Computed values

Crystal & Case & Functional & Remark & Result \\
\hline
the reaction CCHC(CC)CHCHCC* → CCHCCHCHCC* + C2* on Ru(0001) precovered with 7.9 O per nm² & 1.02 nm² cell & r2SCAN+rVV10//rev-vdW-DF2 & the same calculation in rev-vdW-DF2 missed its lab check on clean surfaces' barriers; the layer rearranges into a higher form than its reference, and a lower one may exist & activation barrier from the adsorbed reactant 1.65 eV; reverse activation barrier from the separately adsorbed products 1.00 eV; energy of the transition state less that on the clean surface, both relative to the gas 3.48 eV \\
formation of cyclo[C(CH3)CH2CH2CH2CH]* and H* from cyclo[C(CH3)CH2CH2CH2CH2]* on the Rh(211) facet & - & r2SCAN+rVV10//rev-vdW-DF2 & the same calculation in rev-vdW-DF2 missed its lab check; the slab's lower magnetic state isn't used & activation barrier from the adsorbed reactant 0.01 eV \\
elementary step CNH2* → NH2* + C* on NiSi(111) with mixed Ni/Si termination & - & rev-vdW-DF2 & this method missed its lab check & activation barrier from the adsorbed reactant 0.86 eV \\
CH3N(CH2)NH2(ads) → CH2N(CH2)NH2(ads) + H(ads) on the Ir(111) surface & - & RPBE//rev-vdW-DF2 & - & activation barrier from the adsorbed reactant 0.78 eV \\
H atom transfer from adsorbed AlHF2 to the Al-terminated RuAl(100) surface, leaving AlF2* & - & rev-vdW-DF2 & this method missed its lab check & activation barrier from the adsorbed reactant 1.13 eV; energy of the transition state relative to the gas-phase reactant -1.30 eV \\
BHBr2(ads) → BBr2(ads) + H(ads) on the Mo(321) surface & - & rev-vdW-DF2 & this method missed its lab check & activation barrier from the adsorbed reactant 0.54 eV; energy of the transition state relative to the gas-phase reactant -2.31 eV \\